DFT results

## cubic NbC in Fm-3m, magnesium impurity atoms dissolved, rich limits set by the pure elements or spontaneous vacancies, ignoring other compounds
optB86b-vdW on r²SCAN geometries results
remark: the same calculation in r2SCAN missed its lab check; this route is in doubt
equilibrium activation energy Q for diffusion via Nb vacancies in the Nb-rich limit, measured from its lowest-energy site: 8.68 eV
equilibrium activation energy for diffusion by the Nb vacancy mechanism, relative to its most stable site (C-rich limit): 8.55 eV

## hexagonal NbN in P-6m2, scandium impurity atoms dissolved, rich limits set by the pure elements or spontaneous vacancies, ignoring other compounds
optB86b-vdW on r²SCAN geometries results
remark: the same calculation in r2SCAN missed its lab check
equilibrium activation energy Q for diffusion via Nb vacancies in the Nb-rich limit, measured from its lowest-energy site: 6.32 eV
equilibrium activation energy for diffusion by the Nb vacancy mechanism, relative to its most stable site (N-rich limit): 3.65 eV

## trigonal Nb2N in P-31m, zinc impurity atoms dissolved, rich limits set by the pure elements or spontaneous vacancies, ignoring other compounds
RPBE on r²SCAN geometries results
remark: the same calculation in r2SCAN missed its lab check
equilibrium activation energy Q for diffusion via Nb vacancies in the Nb-rich limit, measured from its lowest-energy site: 5.43 eV
equilibrium activation energy for diffusion by the Nb vacancy mechanism, relative to its most stable site (N-rich limit): 4.21 eV